Calculated properties

When a C atom (bonded to H and 2 C; one of 5 alike) of intact adsorbed aniline on HfO₂(-111) (monoclinic, hydroxylated, 2.3 terminal OH + 2.3 bridging OH + 2.3 H₂O per nm²) (coverage 0.76 per nm²) is calculated with r²SCAN ΔSCF on r²SCAN+rVV10 geometries (remark: its lab check passed, but had no case like this), the core-level C 1s binding energy (from the vacuum level of the adsorbate-free surface, calibrated to one measured line) is 289.85 eV. We ran PBEsol ΔSCF on r²SCAN+rVV10 geometries on a C atom (in C8H21N2Si; bonded to 2 H, C and N; one of 4 alike) of reacted SiH2(NEt2)2 (split into C8H21N2Si (on N and Si) and H (on Si)) on bare (0001) face of beta-Si₃N₄ (coverage 0.67 per nm²) (remark: its lab check passed, but had no case like this; the surface is metastable, as it has a lower form; other products may be lower) and found that its core-level C 1s binding energy (from the vacuum level of the adsorbate-free surface, calibrated to one measured line) is 291.76 eV. When a C atom (bonded to 2 O and C) of intact adsorbed acetic acid on bare amorphous Al2O3 (coverage 0.90 per nm²) is calculated with r²SCAN ΔSCF on r²SCAN+rVV10 geometries (remark: one small patch, and a learned potential made the glass; at best metastable, as a reacted form is lower; less sure, as electrons probably drifted into a level that the hole pulls down), the core-level C 1s binding energy (from the vacuum level of the adsorbate-free surface, calibrated to one measured line) is 295.88 eV. When a C atom (in C8H20HfN2; bonded to 3 H and C; one of 4 alike) of the adsorbed product of the step O-Hf(NEt2)3* + H → O-Hf(NEt2)2* + HNEt2 (earlier: Hf(NEt2)4 binds at O-H and loses NEt2 as HNEt2) on α-cristobalite SiO2(101) with 4.9 single silanols per nm² (coverage 0.61 per nm²) is calculated with HSE06 ΔSCF on r²SCAN+rVV10 geometries (remark: its lab check passed, but had no case like this; the product may have lower forms), the core-level C 1s binding energy (from the vacuum level of the adsorbate-free surface, calibrated to one measured line) is 289.93 eV.